DFT results

At the HSE06 + SOC level, conduction-band electrons in AsBr3Ca3 in Pm-3m shows a thermoelectric power at 600 K and a carrier density of 1e+18 cm⁻³ of -605 uV/K, a thermoelectric power at 600 K and a carrier density of 1e+19 cm⁻³ of -407 uV/K, a thermoelectric power at 600 K and a carrier density of 1e+20 cm⁻³ of -217 uV/K and a thermoelectric power at 600 K and a carrier density of 1e+21 cm⁻³ of -75 uV/K.
According to r²SCAN+U, Ba3Co3O14P2Te in P321 (temperature: 300 K) has an a-axis lattice thermal conductivity of a single 100 nm grain of 0.99 W m-1 K-1, an intragranular κ_lat along the b axis (grain size 100 nm) of 0.99 W m-1 K-1 and an intragranular κ_lat along the c axis (grain size 100 nm) of 1.7 W m-1 K-1.
According to r2SCAN, cadmium metaarsenate (CdAs2O6) in P-31m (temperature: 300 K) has a κ_ph ∥ a of 15 W m-1 K-1, a phonon thermal conductivity along b of 15 W m-1 K-1 and a phonon thermal conductivity parallel to c of 6.5 W m-1 K-1.
According to r2SCAN, AgS2Y in P3m1 has a largest electro-optic tensor element r_ij of 5.24 pm/V, a maximum electro-optic figure of merit n³r of 80.9 pm/V and a largest electro-optic n³r normalised to the permittivity along the field of 5.37 pm/V.
According to r²SCAN+rVV10, AsCuO4 in C2/m (temperature: 600 K) has a frequency at which the normalised accumulated lattice thermal conductivity reaches 50% of 122 cm⁻¹ and a frequency at which the normalised accumulated lattice thermal conductivity reaches 90% of 304 cm⁻¹.
At the r2SCAN level, SrZrGeO5 in C2/c shows an rms displacement of Ge along the a axis at 298 K of 0.065 Å, an rms vibrational amplitude of Ge in the b direction at 298 K of 0.063 Å, an rms vibrational amplitude of germanium in the c direction at 298 K of 0.074 Å, an rms displacement of O along the a axis at 298 K of 0.099 Å, an rms vibrational amplitude of O in the b direction at 298 K of 0.085 Å and an rms vibrational amplitude of oxygen in the c direction at 298 K of 0.100 Å.
At the r2SCAN level, eta-AuSn4 in Ccce shows a superconducting energy gap of 0.51 meV, a relative spread of the superconducting gap of 26 %, a λ_L of 49 nm, a superconducting coherence length of 180 nm, a Sommerfeld constant γ including the electron-phonon factor (1 + λ) of 9.6 mJ/(K² mol of formula units) and a total density of states at E_F (spin up + spin down) of 0.44 per eV per atom.
At the HSE06 + SOC level, conduction-band electrons in Ba2MgP2 in Cmc21 shows a largest ratio of power factor to scattering time at 300 K of 5.2 ×10¹⁰ W/(m K² s), a largest ratio of power factor to scattering time at 600 K of 17 ×10¹⁰ W/(m K² s) and a largest ratio of power factor to scattering time at 900 K of 31 ×10¹⁰ W/(m K² s).
At the r2SCAN level, In3Ru in P42/mnm (temperature: 300 K) shows a frequency at which the normalised accumulated lattice thermal conductivity reaches 50% of 39 cm⁻¹ and a frequency at which the normalised accumulated lattice thermal conductivity reaches 90% of 131 cm⁻¹.
At the r²SCAN+rVV10 level, Bi2Ge3Te6 in R-3m (remark: has imaginary modes; without LO-TO splitting) shows a highest optical phonon frequency at Γ of 160 cm⁻¹.
At the r2SCAN level, AsPSiZn in I212121 shows a powder SHG coefficient of 57.1 pm/V, a largest nonlinear optical coefficient d with fundamental and second harmonic polarised in the same direction of 78.0 pm/V and a Miller's ratio of 0.074 pm/V.
At the r²SCAN+rVV10 level, bismuth telluride chloride (BiTeCl) in P63mc (temperature: 300 K) shows an a-axis lattice thermal conductivity of a single 100 nm grain of 2.3 W m-1 K-1, an intragranular κ_lat along the b axis (grain size 100 nm) of 2.3 W m-1 K-1 and an intragranular κ_lat along the c axis (grain size 100 nm) of 0.50 W m-1 K-1.